Al2Nb (No. 191)
functional: r2SCAN
remark: doubtful: it includes the strain energy of another functional's geometry
E_form: -0.27 eV atom⁻¹

Mo2ReS8W (No. 156)
functional: PBE+D3(BJ)
E_form: -0.85 eV atom⁻¹

AlAsPSc (No. 25)
functional: revPBE
E_form: -0.70 eV atom⁻¹

AlB7P8 (P-6m2)
functional: vdW-DF-cx
remark: doubtful: it includes the strain energy of another functional's geometry
E_form: 0.17 eV atom⁻¹

BaNbO2S (No. 123)
functional: LDA
E_form: -2.56 eV atom⁻¹

IrNiSi (No. 216)
functional: PET-OMat-S (machine-learned potential)
E_form: 0.03 eV atom⁻¹

S6SnSrTi2 (No. 123)
functional: MACE-MPA-0 (machine-learned potential)
E_form: -1.09 eV atom⁻¹

GaS2Se2V (No. 10)
functional: PBE+D3(BJ)
E_form: -0.54 eV atom⁻¹

Co2PtCu4 (R3m)
functional: PBEsol
E_form: 0.09 eV atom⁻¹

Mg2LiPd3In2 (P-4m2)
functional: optB88-vdW
remark: doubtful: it includes the strain energy of another functional's geometry
E_form: -0.59 eV atom⁻¹

LaMgO4Ti (No. 107)
functional: SevenNet-0 (machine-learned potential)
E_form: -2.63 eV atom⁻¹

La2ScInO6 (P4/mmm)
functional: MACE-MPA-0 (machine-learned potential)
E_form: -2.93 eV atom⁻¹

F2HSc (No. 123)
functional: PBE
E_form: -2.75 eV atom⁻¹

GeSb4Si2 (No. 11)
functional: r²SCAN+D3(BJ)
remark: doubtful: it includes the strain energy of another functional's geometry
E_form: 0.42 eV atom⁻¹

Ga2AlSbAs2 (Imm2)
functional: PBE+D4
E_form: -0.23 eV atom⁻¹

AuCo2Ge4Pd (No. 6)
functional: RPBE
remark: doubtful: it includes the strain energy of another functional's geometry
E_form: -0.03 eV atom⁻¹